Relaxed structures from a DFT study of Pb on Al's site in Ga3AlAs4 (P-43m)

They can include metastable forms and reference structures, such as a clean host or a free molecule. Learned potentials proposed many of the starting structures, and made any amorphous part.

A periodic cell (Al5As24Ga18Pb, charge +1), relaxed in r2SCAN:
48
Lattice="-5.6712 -5.6712 5.6712 -5.6712 5.6712 5.6712 -5.6712 0 -11.3425" pbc="T T T"
As -7.204 -1.531 -9.794
Ga -8.54 0.04 -8.468
As -9.933 -1.405 -7.066
As -7.062 1.412 -7.082
Ga -8.454 -2.782 -5.684
Al -11.336 0.02 -5.664
Al -5.649 0.01 -5.664
Ga -8.454 2.808 -5.632
As -12.739 -1.404 -4.261
As -7.063 -1.385 -4.242
As -9.916 1.42 -4.247
As -9.798 -4.13 -4.129
Ga -14.132 0.041 -2.86
Ga -2.873 -0.018 -2.873
Ga -11.353 -2.781 -2.786
Ga -5.666 -2.828 -2.833
Ga -8.495 0.013 -2.826
Ga -11.301 2.807 -2.786
As -15.464 -1.53 -1.532
As -7.07 -4.232 -1.394
As -9.913 -1.384 -1.393
As -4.26 -1.406 -1.414
As -12.743 1.41 -1.385
As -7.081 1.435 -1.418
As -9.911 4.262 -1.398
Ga -8.5 -2.819 0.004
Pb -17.001 0.003 0.011
Al -11.321 0.012 0.031
Al -5.679 0.011 -0.017
Ga -8.498 2.832 0.007
As -9.927 -4.23 1.409
As -12.737 -1.407 1.428
As -7.09 -1.383 1.406
As -9.917 1.436 1.432
As -4.256 1.409 1.398
As -7.086 4.261 1.415
Ga -11.333 -2.828 2.846
Ga -5.649 -2.779 2.798
Ga -8.505 0.014 2.839
Ga -5.694 2.806 2.8
Ga -14.124 -0.02 2.887
As -7.202 -4.126 4.143
As -9.937 -1.384 4.256
As -7.083 1.421 4.261
Ga -8.544 2.809 5.647
Ga -8.547 -2.78 5.698
Al -11.35 0.01 5.681
As -9.937 1.414 7.098

A periodic cell (Al5As24Ga18Pb, charge -1), relaxed in r2SCAN with forces of up to 0.21 eV/Å left:
48
Lattice="-5.6712 -5.6712 5.6712 -5.6712 5.6712 5.6712 -5.6712 0 -11.3425" pbc="T T T"
As -7.088 1.377 -7.134
Ga -8.464 -2.754 -5.716
Al -5.611 0.056 -5.707
Ga -8.502 2.784 -5.723
Pb -11.048 -5.444 -5.379
As -7.018 -1.324 -4.298
As -9.941 1.419 -4.264
As -9.302 -3.621 -3.628
Ga -8.52 -0.008 -2.856
Ga -2.863 -0.022 -2.874
Ga -5.685 2.829 -2.862
Ga -11.385 -2.763 -2.791
Ga -5.72 -2.813 -2.826
Ga -11.405 2.788 -2.827
As -4.277 -1.416 -1.425
As -9.96 -1.325 -1.355
As -12.79 1.382 -1.393
As -7.099 1.417 -1.439
As -9.951 4.221 -1.437
Ga -8.496 -2.798 -0.036
Al -5.674 0.012 -0.027
Ga -8.532 2.813 -0.019
Al -11.358 0.05 0.068
As -9.901 -4.214 1.382
As -12.776 -1.444 1.391
As -7.094 -1.378 1.393
As -4.247 1.396 1.373
As -7.108 4.221 1.399
As -9.945 1.449 1.458
Ga -5.723 -2.838 2.8
Ga -8.533 -0.005 2.834
Ga -2.873 -0.049 2.814
Ga -5.687 2.782 2.788
Ga -14.129 -0.047 2.889
As -4.214 4.135 4.148
As -7.156 -4.242 4.165
As -9.955 -1.417 4.247
As -4.305 -1.421 4.238
As -7.111 1.405 4.243
As -12.703 1.39 4.324
Ga -8.518 -2.844 5.615
Al -11.321 -0.026 5.725
Al -5.682 0.007 5.661
Ga -8.567 2.795 5.657
As -7.092 -1.422 7.042
As -9.935 1.381 7.119
As -7.196 4.139 7.126
Ga -8.499 -0.053 8.493

A periodic cell (Al5As24Ga18Pb, atomic moments summing to 0.5 μB), relaxed in r2SCAN with forces of up to 0.11 eV/Å left:
48
Lattice="-5.6712 -5.6712 5.6712 -5.6712 5.6712 5.6712 -5.6712 0 -11.3425" pbc="T T T"
Pb -5.665 0.001 -11.331
As -9.763 4.082 -7.237
As -9.938 -1.405 -7.062
As -7.049 1.391 -7.099
Ga -8.449 -2.771 -5.664
Al -11.336 0.021 -5.666
Al -5.634 0.011 -5.682
Ga -8.441 2.791 -5.656
As -12.731 -1.406 -4.266
As -7.044 -1.364 -4.244
As -9.916 1.425 -4.249
As -9.765 -4.08 -4.089
As -12.911 4.08 -4.091
Ga -2.872 0.006 -2.874
Ga -11.336 -2.772 -2.777
Ga -5.666 -2.82 -2.829
Ga -14.132 0.013 -2.849
Ga -8.5 0.014 -2.832
Ga -11.323 2.791 -2.773
As -7.066 -4.223 -1.377
As -9.919 -1.357 -1.377
As -4.248 -1.41 -1.419
As -12.754 1.399 -1.364
As -7.08 1.434 -1.427
As -9.904 4.255 -1.409
Ga -8.498 -2.796 0.006
Al -5.668 0.013 -0.038
Ga -8.5 2.829 0.005
Al -11.334 0.016 0.055
As -9.931 -4.222 1.391
As -12.753 -1.409 1.434
As -7.079 -1.362 1.397
As -9.918 1.435 1.442
As -4.246 1.398 1.378
As -7.095 4.257 1.419
Ga -11.334 -2.821 2.841
Ga -5.663 -2.778 2.797
Ga -8.498 0.014 2.846
Ga -5.677 2.793 2.784
Ga -14.128 0.011 2.887
Ga -2.868 0.014 2.862
As -7.234 -4.091 4.109
As -9.952 -1.367 4.26
As -7.082 1.427 4.261
Ga -8.547 -2.775 5.679
Al -11.362 0.011 5.696
Ga -8.557 2.79 5.666
As -9.949 1.393 7.115

A periodic cell (Al5As24Ga18Pb, charge -1), relaxed in r2SCAN:
48
Lattice="-5.6712 -5.6712 5.6712 -5.6712 5.6712 5.6712 -5.6712 0 -11.3425" pbc="T T T"
As -7.095 1.432 -7.137
Ga -8.456 -2.704 -5.7
Al -5.645 0.092 -5.708
Ga -8.508 2.837 -5.71
Pb -11.292 -5.542 -5.394
As -7.039 -1.293 -4.281
As -9.957 1.464 -4.261
As -9.551 -3.809 -3.896
Ga -8.533 0.042 -2.858
Ga -2.886 0.042 -2.879
Ga -5.713 -2.775 -2.834
Ga -11.356 -2.709 -2.772
Ga -11.4 2.804 -2.788
As -7.057 -4.216 -1.358
As -4.283 -1.371 -1.427
As -9.949 -1.296 -1.358
As -12.79 1.41 -1.359
As -7.118 1.459 -1.434
As -9.955 4.281 -1.437
Ga -8.508 -2.761 -0.018
Al -5.689 0.056 -0.033
Ga -8.552 2.856 -0.011
Al -11.371 0.055 0.079
As -9.939 -4.175 1.374
As -12.795 -1.397 1.423
As -7.099 -1.33 1.39
As -4.26 1.436 1.373
As -7.14 4.261 1.412
As -9.955 1.47 1.455
As -1.687 -1.645 1.596
Ga -11.37 -2.801 2.826
Ga -5.72 -2.776 2.805
Ga -8.528 0.034 2.839
Ga -5.687 2.839 2.792
Ga -14.135 0.042 2.894
Ga -2.921 0.003 2.852
As -7.204 -4.146 4.127
As -9.979 -1.355 4.247
As -7.12 1.454 4.249
As -4.216 4.184 4.157
As -4.332 -1.373 4.286
Ga -8.548 -2.786 5.623
Al -11.378 0.004 5.716
Al -5.724 0.048 5.69
Ga -8.619 2.793 5.656
As -7.116 -1.391 7.074
As -9.998 1.395 7.119
Ga -8.524 0.011 8.507

A periodic cell (Al5As24Ga18Pb, charge -1), relaxed in r2SCAN:
48
Lattice="-5.6712 -5.6712 5.6712 -5.6712 5.6712 5.6712 -5.6712 0 -11.3425" pbc="T T T"
As -7.044 1.357 -7.123
Al -5.637 -0.006 -5.704
Ga -8.438 2.757 -5.688
Ga -8.466 -2.782 -5.646
As -7.047 -1.364 -4.251
As -9.927 1.423 -4.257
As -9.742 -4.045 -4.036
Ga -14.134 -0.025 -2.851
Ga -2.882 0.022 -2.885
Ga -11.338 -2.776 -2.778
Ga -5.671 -2.82 -2.83
Ga -8.516 0.01 -2.843
Ga -11.36 2.78 -2.782
As -7.07 -4.222 -1.37
As -4.238 -1.425 -1.428
As -9.935 -1.346 -1.373
As -12.774 1.387 -1.356
As -7.084 1.423 -1.439
As -9.909 4.234 -1.423
Al -5.667 -0.003 -0.062
Ga -8.515 -2.795 -0.001
Ga -8.503 2.821 0.001
Al -11.352 0.013 0.062
As -9.955 -4.229 1.369
As -12.778 -1.419 1.427
As -7.09 -1.354 1.38
As -9.928 1.428 1.44
As -4.25 1.374 1.35
As -7.101 4.242 1.426
Ga -11.346 -2.818 2.83
Ga -5.698 -2.786 2.793
Ga -8.509 0.008 2.847
Ga -2.873 -0.024 2.84
Ga -5.663 2.764 2.771
Ga -14.139 0.021 2.887
As -4.041 3.99 4.042
As -7.309 -4.041 4.063
As -9.982 -1.354 4.259
As -4.277 -1.422 4.273
As -7.094 1.423 4.257
Ga -8.569 -2.77 5.662
Al -11.382 0.015 5.708
Al -5.667 0.012 5.663
Ga -8.565 2.773 5.694
As -7.057 -1.414 7.057
As -9.966 1.373 7.132
As -7.245 4.062 7.242
Pb -11.3 0.009 11.294

A periodic cell (Al5As24Ga18Pb, charge -1), relaxed in r2SCAN:
48
Lattice="-5.6712 -5.6712 5.6712 -5.6712 5.6712 5.6712 -5.6712 0 -11.3425" pbc="T T T"
As -9.725 4.027 -7.274
As -9.945 -1.407 -7.059
As -7.036 1.373 -7.118
Al -11.334 0.023 -5.666
Al -5.627 0.01 -5.697
Ga -8.432 2.775 -5.685
Ga -8.452 -2.769 -5.65
As -12.724 -1.405 -4.274
As -9.914 1.433 -4.25
As -7.034 -1.354 -4.248
As -12.942 4.031 -4.059
As -9.724 -4.032 -4.042
Ga -2.871 0.033 -2.875
Ga -11.323 -2.767 -2.777
Ga -5.665 -2.813 -2.824
Ga -14.134 -0.013 -2.843
Ga -8.503 0.017 -2.837
Ga -11.346 2.78 -2.769
As -7.059 -4.219 -1.363
As -4.232 -1.414 -1.422
As -9.924 -1.34 -1.367
As -7.078 1.435 -1.431
As -9.901 4.246 -1.417
As -12.762 1.389 -1.348
Al -5.657 0.013 -0.054
Ga -8.497 -2.784 0.007
Pb -16.996 0 0.008
Ga -8.497 2.832 0.01
Al -11.343 0.016 0.072
As -9.94 -4.217 1.375
As -12.768 -1.413 1.437
As -7.075 -1.342 1.387
As -9.919 1.435 1.447
As -4.238 1.389 1.36
As -7.096 4.251 1.434
Ga -11.336 -2.814 2.837
Ga -5.682 -2.775 2.795
Ga -5.653 2.781 2.78
Ga -14.131 0.031 2.89
Ga -8.497 0.016 2.852
Ga -2.867 -0.013 2.852
As -7.278 -4.041 4.072
As -9.968 -1.35 4.263
As -7.083 1.432 4.262
Ga -8.552 -2.766 5.662
Al -11.373 0.013 5.713
Ga -8.563 2.776 5.693
As -9.962 1.378 7.131

A periodic cell (Al11As48Ga36Pb, charge +1), relaxed in r2SCAN:
96
Lattice="5.6712 11.3425 5.6712 5.6712 5.6712 -11.3425 -5.6712 11.3425 -5.6712" pbc="T T T"
Ga 0.025 14.134 -14.131
As 1.422 15.593 -12.748
Ga 2.792 8.551 -11.315
Al 0.005 11.346 -11.338
Ga 2.845 14.171 -11.333
Al 0.002 17.012 -11.339
Ga 2.835 19.846 -11.332
As 4.255 9.932 -9.921
As 1.42 12.757 -9.924
As -1.414 15.597 -9.928
As 4.256 15.597 -9.925
As 1.415 18.425 -9.925
As 4.256 21.27 -9.927
Ga 2.792 5.695 -8.458
Ga -0.001 8.514 -8.504
Ga 5.649 8.549 -8.458
Ga 2.832 11.345 -8.499
Ga -2.788 11.367 -8.549
Ga 0.008 14.182 -8.514
Ga 5.662 14.167 -8.51
Ga 2.836 17.01 -8.508
Ga 0 19.846 -8.509
Ga 5.662 19.845 -8.507
Ga 2.835 22.672 -8.502
As 9.809 18.551 -7.203
As 4.251 7.091 -7.075
As 1.414 9.925 -7.085
As 7.092 9.944 -7.061
As -1.404 12.762 -7.09
As 4.251 12.756 -7.084
As 1.422 15.591 -7.092
As 7.079 15.589 -7.091
As 4.256 18.423 -7.089
As 1.411 21.267 -7.085
As 7.068 21.283 -7.097
As 4.243 24.084 -7.07
Ga 2.839 2.843 -5.672
Al 0.004 5.674 -5.665
Ga 2.828 8.511 -5.662
Al 0.004 11.341 -5.669
Al 5.654 11.341 -5.659
Ga 8.458 14.127 -5.691
Ga -2.787 14.221 -5.694
Ga 2.833 14.175 -5.67
Al 0.012 17.012 -5.689
Al 5.669 17.011 -5.673
Ga 2.836 19.847 -5.683
Ga -2.788 8.462 -5.645
As 1.417 7.085 -4.25
As 1.417 12.754 -4.256
As 4.257 15.596 -4.26
As 1.433 18.41 -4.275
As 7.08 18.43 -4.251
As 4.269 21.259 -4.275
As -1.407 9.922 -4.248
As 4.25 9.92 -4.249
As 7.067 12.739 -4.237
As -1.39 15.615 -4.25
As -4.14 12.879 -4.14
As 9.801 15.473 -4.131
Ga 0.027 2.879 -2.878
Ga -0.02 19.799 -2.883
Ga -2.83 5.668 -2.829
Ga 2.844 5.674 -2.839
Ga 0.009 8.5 -2.826
Ga -2.796 11.32 -2.796
Ga 2.834 11.339 -2.835
Ga 0.01 14.174 -2.836
Ga 5.659 14.176 -2.835
Ga 2.839 17.002 -2.836
As 1.54 21.145 -1.539
As 1.421 4.261 -1.416
As -1.415 7.085 -1.414
As 4.258 7.085 -1.42
As 1.418 9.925 -1.415
As -1.402 12.766 -1.402
As 4.253 12.752 -1.414
As 1.415 15.599 -1.414
As 7.066 15.587 -1.401
As -1.422 18.421 -1.422
As 4.273 18.413 -1.428
Al 0.001 5.673 0.002
Ga 2.832 8.496 -0.009
Al 0 11.335 -0.001
Al 5.669 11.34 -0.001
Ga 2.835 14.173 -0.008
Al 0 17.012 0
Pb 0.002 22.679 0.001
As 1.415 7.086 1.416
As 4.251 9.918 1.408
As 1.401 12.764 1.402
As 7.091 12.76 1.409
As 4.245 15.61 1.399
As 1.42 18.423 1.421
Ga 2.828 5.665 2.829
Ga 2.795 11.315 2.795

A periodic cell (Al11As48Ga36Pb, charge -1), relaxed in r2SCAN with forces of up to 0.10 eV/Å left:
96
Lattice="5.6712 11.3425 5.6712 5.6712 5.6712 -11.3425 -5.6712 11.3425 -5.6712" pbc="T T T"
As 2.036 19.074 -14.976
As 1.398 15.589 -12.771
Ga 2.837 14.188 -11.353
Ga 2.839 19.865 -11.355
Al 0.023 11.355 -11.338
Al 0.002 17.019 -11.347
As 4.238 9.93 -9.939
As 1.432 12.773 -9.925
As 7.092 12.754 -9.92
As -1.416 15.603 -9.929
As 4.269 15.589 -9.928
As 1.42 18.437 -9.931
As 4.257 21.277 -9.923
Ga 0.014 8.499 -8.515
Ga 2.836 11.344 -8.506
Ga -0.006 14.171 -8.516
Ga 5.67 14.168 -8.497
Ga 2.848 17.011 -8.523
Ga 5.677 19.857 -8.508
Ga 2.836 22.684 -8.494
Ga 5.626 25.497 -8.495
Ga 5.635 8.579 -8.437
As 4.234 7.072 -7.092
As 1.411 9.931 -7.087
As -1.423 12.743 -7.107
As 4.245 12.76 -7.075
As 1.423 15.594 -7.113
As 7.088 15.592 -7.087
As 4.263 18.429 -7.097
As 1.418 21.265 -7.083
As 7.077 21.292 -7.095
As 4.246 24.084 -7.053
As 7.06 10.009 -7.007
Ga 2.827 2.829 -5.655
Ga 2.826 8.501 -5.677
Al -0.006 11.348 -5.668
Ga 8.472 14.145 -5.663
Ga -2.768 14.25 -5.706
Ga 2.827 14.184 -5.672
Al 5.675 17.011 -5.673
Al 0.068 17.054 -5.698
Ga 2.869 19.865 -5.675
Ga 8.491 19.858 -5.703
Al 0.003 5.683 -5.648
Al 5.644 11.383 -5.603
Pb -5.361 11.594 -5.361
As -1.43 9.919 -4.271
As 4.259 15.594 -4.253
As -1.337 15.68 -4.283
As 1.464 18.436 -4.28
As 7.098 18.422 -4.261
As 4.301 21.273 -4.273
As 1.416 7.102 -4.24
As 4.229 9.924 -4.247
As 1.41 12.766 -4.249
As 7.061 12.764 -4.206
As 9.828 15.506 -4.203
Ga 0.007 19.817 -2.869
Ga 2.847 22.642 -2.864
Ga 2.834 5.673 -2.835
Ga -0.012 8.517 -2.833
Ga 5.668 8.513 -2.842
Ga -2.77 11.332 -2.769
Ga 2.817 11.338 -2.823
Ga -0.014 14.195 -2.831
Ga 5.666 14.194 -2.801
Ga -2.828 17 -2.827
Ga 2.847 17.013 -2.835
Ga 8.478 16.971 -2.823
As 1.468 21.177 -1.513
As 1.403 4.258 -1.432
As -1.418 7.088 -1.417
As 4.266 7.088 -1.424
As 1.413 9.917 -1.4
As 4.244 12.757 -1.407
As 1.419 15.607 -1.413
As 7.068 15.602 -1.369
As -1.417 18.434 -1.416
As 4.288 18.412 -1.424
As -1.34 12.751 -1.339
Al 0.002 5.673 0.003
Ga 2.844 8.496 0.001
Al 5.669 11.339 0.004
Ga 2.833 14.185 0.007
Al 0.003 17.025 0.004
Ga 2.847 19.826 -0.044
Al 0.05 11.344 0.052
As 4.254 9.92 1.418
As 1.442 12.764 1.444
As 7.08 12.751 1.427
As 4.246 15.621 1.407
As 1.413 18.448 1.414
Ga 5.638 14.187 2.82
Ga 2.828 17.024 2.829
Ga 2.851 11.343 2.851
As 4.215 12.802 4.215

A periodic cell (Al11As48Ga36Pb, atomic moments summing to 0.6 μB), relaxed in r2SCAN:
96
Lattice="5.6712 11.3425 5.6712 5.6712 5.6712 -11.3425 -5.6712 11.3425 -5.6712" pbc="T T T"
Ga 2.876 17.006 -14.136
As 4.251 12.749 -12.76
As 1.412 15.592 -12.757
As 4.278 18.43 -12.733
Ga 2.795 8.544 -11.34
Al 0.009 11.338 -11.34
Al 5.671 11.339 -11.341
Ga 2.836 14.171 -11.344
Al 0 17.009 -11.339
Ga 2.837 19.848 -11.336
Pb 5.678 28.328 -11.334
As 4.255 9.923 -9.925
As 7.09 12.749 -9.921
As 1.422 12.752 -9.927
As -1.419 15.591 -9.929
As 4.256 15.583 -9.927
As 1.419 18.424 -9.924
As 7.065 18.423 -9.946
As 4.255 21.265 -9.921
Ga 5.668 8.549 -8.459
Ga 2.835 11.335 -8.504
Ga -0.003 14.164 -8.517
Ga 5.671 14.167 -8.503
Ga 2.841 17.002 -8.511
Ga 8.471 17.004 -8.54
Ga 5.672 19.842 -8.508
Ga 2.831 22.668 -8.496
Ga 8.501 22.681 -8.511
Ga 5.668 25.465 -8.457
As 4.253 7.079 -7.086
As 1.412 9.919 -7.088
As -1.417 12.751 -7.087
As 4.251 12.75 -7.086
As 1.42 15.575 -7.107
As 7.087 15.589 -7.085
As 4.257 18.422 -7.093
As 1.412 21.254 -7.082
As 7.065 21.29 -7.098
As 4.241 24.066 -7.052
As 7.087 9.955 -7.049
Al 0 5.667 -5.66
Ga 2.824 8.493 -5.673
Al 0.002 11.337 -5.669
Ga 8.452 14.119 -5.667
Ga -2.789 14.22 -5.673
Ga 2.833 14.169 -5.673
Al 0.023 17.003 -5.701
Al 5.669 17.004 -5.672
Ga 2.845 19.843 -5.674
Ga 2.83 25.51 -5.665
Al 5.64 11.332 -5.647
As -1.417 9.921 -4.257
As 1.415 12.754 -4.25
As -1.379 15.626 -4.254
As 4.259 15.583 -4.257
As 1.436 18.392 -4.29
As 7.089 18.42 -4.26
As 4.292 21.254 -4.281
As 1.413 7.081 -4.247
As 4.233 9.905 -4.249
As 7.05 12.721 -4.233
As -4.101 12.914 -4.1
As 9.755 15.423 -4.087
Ga 0.001 2.873 -2.874
Ga 0.002 19.791 -2.889
Ga 2.882 22.679 -2.885
Ga 2.837 5.664 -2.835
Ga -0.004 8.499 -2.832
Ga 5.667 8.499 -2.836
Ga 2.828 11.331 -2.828
Ga 0.004 14.177 -2.832
Ga 5.666 14.171 -2.824
Ga -2.831 17.008 -2.83
Ga 2.845 16.998 -2.838
Ga 8.456 17.007 -2.787
Ga 5.676 19.839 -2.84
As 1.583 21.096 -1.586
As 1.415 4.252 -1.414
As 4.254 7.079 -1.418
As 1.414 9.911 -1.413
As 4.247 12.75 -1.412
As 1.42 15.594 -1.414
As 7.059 15.582 -1.378
As -1.414 18.427 -1.412
As 4.288 18.395 -1.428
Ga 2.837 8.495 0.003
Al 0 11.327 0.001
Al 5.669 11.333 -0.001
Ga 2.832 14.17 0.003
Al 0 17.005 0.001
Ga 2.884 19.794 -0.002
As 4.256 9.918 1.417
As 7.081 12.749 1.419
As 4.242 15.618 1.396
As 1.412 18.428 1.413
As 4.113 12.9 4.114

A periodic cell (Al5As24Ga18Pb, charge -1), relaxed in r2SCAN with forces of up to 0.17 eV/Å left:
48
Lattice="-5.6712 -5.6712 5.6712 -5.6712 5.6712 5.6712 -5.6712 0 -11.3425" pbc="T T T"
As -9.898 -1.445 -7.112
As -7.066 1.332 -7.096
Al -5.646 -0.021 -5.688
Ga -8.481 -2.806 -5.585
Ga -8.451 2.716 -5.642
As -12.691 -1.458 -4.32
As -4.302 1.436 -4.288
As -7.051 -1.369 -4.217
As -9.948 1.4 -4.231
As -9.775 -4.098 -3.935
Ga -14.108 -0.092 -2.881
Ga -2.933 -0.019 -2.882
Ga -11.402 2.872 -2.876
Ga -5.685 -2.832 -2.806
Ga -8.531 0.003 -2.818
Ga -11.369 -2.793 -2.734
As -4.255 -1.456 -1.407
As -9.958 -1.349 -1.352
As -12.795 1.423 -1.406
As -7.101 1.431 -1.431
As -9.918 4.205 -1.396
As -7.08 -4.226 -1.337
Pb -16.455 0.506 -0.557
Al -5.68 -0.01 -0.071
Ga -8.54 -2.798 0.014
Al -11.361 0.061 0.037
Ga -8.493 2.833 0.026
As -12.78 -1.402 1.415
As -7.119 -1.349 1.375
As -4.271 1.339 1.366
As -7.085 4.258 1.446
As -9.936 1.444 1.451
Ga -2.774 -0.075 2.747
Ga -11.366 -2.813 2.83
Ga -5.754 -2.789 2.802
Ga -5.702 2.705 2.775
Ga -14.126 -0.026 2.948
Ga -8.54 0 2.853
As -4.051 3.895 4.044
As -7.399 -4.081 4.098
As -10.008 -1.356 4.27
As -7.113 1.388 4.271
Al -5.623 -0.011 5.624
Ga -8.617 -2.78 5.69
Al -11.349 0.054 5.736
Ga -8.455 2.858 5.731
As -6.945 4.351 6.943
As -9.904 1.423 7.15

A periodic cell (Al5As24Ga18Pb, charge +1), relaxed in HSE06 with forces of up to 0.14 eV/Å left:
48
Lattice="-5.6712 -5.6712 5.6712 -5.6712 5.6712 5.6712 -5.6712 0 -11.3425" pbc="T T T"
As -7.191 -1.517 -9.809
Ga -8.538 0.036 -8.469
As -9.933 -1.407 -7.068
As -7.063 1.414 -7.086
Pb -11.338 -5.665 -5.668
Ga -8.456 -2.782 -5.68
Al -11.336 0.018 -5.663
Al -5.651 0.009 -5.668
Ga -8.457 2.809 -5.636
As -12.739 -1.408 -4.26
As -7.062 -1.386 -4.241
As -9.918 1.423 -4.247
As -9.808 -4.139 -4.139
Ga -14.133 0.037 -2.859
Ga -2.87 -0.015 -2.871
Ga -11.348 -2.78 -2.786
Ga -5.663 -2.829 -2.833
Ga -8.496 0.014 -2.827
Ga -11.308 2.808 -2.788
As -15.478 -1.517 -1.52
As -7.069 -4.232 -1.393
As -9.911 -1.383 -1.39
As -4.256 -1.407 -1.414
As -12.748 1.411 -1.385
As -7.082 1.433 -1.417
As -9.912 4.26 -1.403
Ga -8.5 -2.82 0.007
Al -11.326 0.011 0.032
Al -5.673 0.013 -0.017
Ga -8.499 2.834 0.007
As -9.929 -4.234 1.409
As -12.743 -1.408 1.43
As -7.088 -1.382 1.404
As -9.916 1.432 1.43
As -4.251 1.413 1.402
As -7.085 4.261 1.417
Ga -11.334 -2.829 2.847
Ga -5.653 -2.78 2.801
Ga -8.504 0.013 2.84
Ga -5.693 2.808 2.803
Ga -14.127 -0.015 2.887
As -7.188 -4.141 4.154
As -9.937 -1.385 4.258
As -7.082 1.422 4.262
Ga -8.541 2.81 5.649
Ga -8.542 -2.784 5.693
Al -11.348 0.011 5.683
As -9.935 1.416 7.102

A periodic cell (Al5As24Ga18Pb, net moment 1 μB), relaxed in HSE06:
48
Lattice="-5.6712 -5.6712 5.6712 -5.6712 5.6712 5.6712 -5.6712 0 -11.3425" pbc="T T T"
Pb -5.665 0.001 -11.331
As -9.763 4.082 -7.237
As -9.938 -1.405 -7.062
As -7.049 1.391 -7.099
Ga -8.449 -2.771 -5.664
Al -11.336 0.021 -5.666
Al -5.634 0.011 -5.682
Ga -8.441 2.791 -5.656
As -12.731 -1.406 -4.266
As -7.044 -1.364 -4.244
As -9.916 1.425 -4.249
As -9.765 -4.08 -4.089
As -12.911 4.08 -4.091
Ga -2.872 0.006 -2.874
Ga -11.336 -2.772 -2.777
Ga -5.666 -2.82 -2.829
Ga -14.132 0.013 -2.849
Ga -8.5 0.014 -2.832
Ga -11.323 2.791 -2.773
As -7.066 -4.223 -1.377
As -9.919 -1.357 -1.377
As -4.248 -1.41 -1.419
As -12.754 1.399 -1.364
As -7.08 1.434 -1.427
As -9.904 4.255 -1.409
Ga -8.498 -2.796 0.006
Al -5.668 0.013 -0.038
Ga -8.5 2.829 0.005
Al -11.334 0.016 0.055
As -9.931 -4.222 1.391
As -12.753 -1.409 1.434
As -7.079 -1.362 1.397
As -9.918 1.435 1.442
As -4.246 1.398 1.378
As -7.095 4.257 1.419
Ga -11.334 -2.821 2.841
Ga -5.663 -2.778 2.797
Ga -8.498 0.014 2.846
Ga -5.677 2.793 2.784
Ga -14.128 0.011 2.887
Ga -2.868 0.014 2.862
As -7.234 -4.091 4.109
As -9.952 -1.367 4.26
As -7.082 1.427 4.261
Ga -8.547 -2.775 5.679
Al -11.362 0.011 5.696
Ga -8.557 2.79 5.666
As -9.949 1.393 7.115

A periodic cell (Al5As24Ga18Pb, charge -1), relaxed in HSE06 with forces of up to 0.10 eV/Å left:
48
Lattice="-5.6712 -5.6712 5.6712 -5.6712 5.6712 5.6712 -5.6712 0 -11.3425" pbc="T T T"
As -7.09 1.37 -7.128
Ga -8.468 -2.765 -5.715
Al -5.611 0.051 -5.709
Ga -8.506 2.794 -5.729
Pb -11.037 -5.422 -5.373
As -7.028 -1.328 -4.308
As -9.938 1.426 -4.265
As -9.31 -3.627 -3.634
Ga -8.526 -0.015 -2.857
Ga -2.866 -0.007 -2.867
Ga -5.676 2.831 -2.854
Ga -11.389 -2.773 -2.796
Ga -5.729 -2.812 -2.832
Ga -11.404 2.791 -2.829
As -4.276 -1.42 -1.429
As -9.974 -1.333 -1.363
As -12.782 1.375 -1.391
As -7.105 1.417 -1.445
As -9.944 4.216 -1.435
Ga -8.497 -2.796 -0.046
Al -5.675 0.013 -0.038
Ga -8.525 2.814 -0.009
Al -11.355 0.045 0.074
As -9.903 -4.211 1.372
As -12.774 -1.449 1.396
As -7.087 -1.38 1.385
As -4.246 1.387 1.366
As -7.111 4.233 1.41
As -9.943 1.448 1.466
Ga -5.722 -2.836 2.809
Ga -2.867 -0.053 2.807
Ga -8.516 -0.003 2.835
Ga -5.684 2.782 2.782
Ga -14.13 -0.044 2.886
As -7.139 -4.256 4.181
As -4.301 -1.416 4.242
As -4.24 4.147 4.159
As -9.949 -1.404 4.252
As -12.708 1.388 4.318
As -7.102 1.413 4.252
Ga -8.516 -2.848 5.612
Al -11.33 -0.023 5.723
Al -5.678 0.008 5.665
Ga -8.572 2.789 5.664
As -7.094 -1.419 7.04
As -9.946 1.373 7.126
As -7.183 4.144 7.107
Ga -8.505 -0.056 8.5

A periodic cell (Al5As24Ga18Pb, charge +1), relaxed in DD-RSH-CAM:
48
Lattice="-5.6712 -5.6712 5.6712 -5.6712 5.6712 5.6712 -5.6712 0 -11.3425" pbc="T T T"
As -7.199 -1.527 -9.798
Ga -8.54 0.039 -8.468
As -9.938 -1.4 -7.061
As -7.058 1.407 -7.079
Pb -11.33 -5.667 -5.659
Ga -8.454 -2.783 -5.685
Al -11.336 0.022 -5.663
Al -5.65 0.011 -5.664
Ga -8.454 2.807 -5.632
As -12.734 -1.4 -4.266
As -7.059 -1.381 -4.247
As -9.919 1.416 -4.25
As -9.802 -4.134 -4.133
Ga -14.132 0.04 -2.86
Ga -2.873 -0.019 -2.873
Ga -11.353 -2.781 -2.786
Ga -5.666 -2.828 -2.834
Ga -8.495 0.011 -2.826
Ga -11.301 2.807 -2.786
As -15.469 -1.525 -1.526
As -7.066 -4.236 -1.391
As -9.917 -1.379 -1.387
As -4.265 -1.401 -1.409
As -12.738 1.406 -1.381
As -7.077 1.431 -1.415
As -9.916 4.266 -1.392
Ga -8.5 -2.819 0.004
Al -11.322 0.013 0.032
Al -5.679 0.012 -0.017
Ga -8.498 2.831 0.007
As -9.93 -4.234 1.405
As -12.733 -1.403 1.423
As -7.085 -1.379 1.402
As -9.921 1.431 1.429
As -4.26 1.405 1.395
As -7.082 4.265 1.41
Ga -11.333 -2.828 2.846
Ga -5.648 -2.779 2.798
Ga -8.505 0.013 2.839
Ga -5.694 2.806 2.8
Ga -14.124 -0.021 2.887
As -7.198 -4.13 4.146
As -9.942 -1.379 4.261
As -7.079 1.417 4.264
Ga -8.544 2.808 5.646
Ga -8.548 -2.781 5.697
Al -11.351 0.011 5.682
As -9.94 1.41 7.094
